First-principles data

## m-HfO$_{2}$, O$_{i}$-Si$_{Hf}$, most stable configuration of each charge state
DFT-HSE06 results
remark: not checked against measurements
(2−/0) transition level above the valence band: 2.51 eV
pressure coefficient of ε(0/-2) − E$_{V}$: -24 meV/GPa
pressure coefficient of the (0/-2) transition level relative to the conduction band, as depth below the CBM: 24 meV/GPa

## β-Si$_{3}$N$_{4}$ (P6$_{3}$/m), Pd$_{Si}$ center, total spin moment of 3 μB in the -1 charge state and 2 μB in the -2 charge state
DFT-HSE06 results
remark: the spin is unsure
(2−/−) double acceptor level above the valence band: 2.66 eV
(2−/−) double acceptor level below the conduction band: 3.11 eV

## Hf on Mo's site beside an adatom of H in free-standing monolayer 2H-MoS2
DFT-HSE06 results
remark: the same atoms are lower as another defect; such values missed their lab check
(0/+) donor level above the valence band: -0.03 eV
donor ionization energy (0/+): 2.26 eV
vacuum-referenced (+1/0) charge transition level: -6.41 eV
acceptor ionization energy (−/0): 0.89 eV
(−/0) acceptor level below the conduction band: 1.33 eV
vacuum-referenced (0/-1) charge transition level: -5.48 eV

## AlSb, As$_{Al}$ center
DD-RSH-CAM results
remark: spin-orbit coupling matters here, and is left out; a charge may not be stable
(+/2+) double donor level above the valence band: 0.25 eV
(+/2+) double donor level below the conduction band: 1.54 eV
(2−/0) transition level above the valence band: 1.78 eV
(2−/0) transition level below the conduction band: 0.01 eV